First-principles data

## La2RuGe (P21/m, no. 11)
r2SCAN results
average Bader charge of La: 1.20 e
average Bader charge of Ru: -1.36 e
average Bader charge of Ge: -1.05 e

## Ni4PdCu (C2/m)
r2SCAN results
logarithmic derivative of the magnetic moment with respect to volume: 0.97
bulk modulus: 196 GPa

## La2NiP2 (P63/mmc, no. 194)
r2SCAN results
optical reflectivity R at 450 nm: 33 %
optical reflectivity R at 550 nm: 41 %
optical reflectivity R at 633 nm: 45 %
optical reflectivity R at 650 nm: 44 %

## Cs2Ge2S5 (C2/c, no. 15)
r2SCAN+rVV10 results
E(VB) − E(VB−1): 0.00 eV